We ran HSE06 on the N–N complex (N_O–N_O) in c-In2O3 (charge +3, spin 1/2, about C1 symmetry, nucleus: In with 4 O at 2.06 to 2.12 Å and 2 N at 2.34 to 2.40 Å, 2.4 Å from the atom with the most spin) (remark: the isotropic part lacks core polarization) and found that its indium-115 isotropic HFC constant is -34.9 MHz and its axial hyperfine parameter b for indium-115 (with A∥ = a + 2b) is 5.79 MHz.
When the vacancy–vacancy complex (V_Ga–V_O) in InGaZnO4 [P2/m] (Ga and Zn ordered in rows, charge 0, spin 1/2, on the O site with 2 Ga and 2 Zn at a mean 1.99 Å, about C1 symmetry, nucleus: In with 6 O at 2.10 to 2.26 Å, 4.75 Å from the atom with the most spin) is calculated with r2SCAN on HSE06 geometries (remark: the isotropic part lacks core polarization), the indium-115 isotropic HFC constant is -24.1 MHz and the axial hyperfine parameter b for indium-115 (with A∥ = a + 2b) is 0.62 MHz.